Simulation summary

Calculations on the reaction CH3CCH* → CH3CC* + H* on Ru/Si-terminated CsCl-type RuSi(110) with rev-vdW-DF2 (remark: not checked against measurements) yield a reaction energy (each species adsorbed separately) of 0.27 eV.
Calculations on an Ag atom occupying a Si lattice site in tungsten disilicide (WSi2) (space group I4/mmm) (rich limits set by the pure elements or spontaneous vacancies, ignoring other compounds) with optB86b-vdW on r²SCAN geometries (remark: not checked against measurements; may not be converged with the cell's size) yield a solution energy (W-rich, Ag from bulk Ag) of 2.06 eV and a solution energy (Si-rich, Ag from bulk Ag) of 2.52 eV.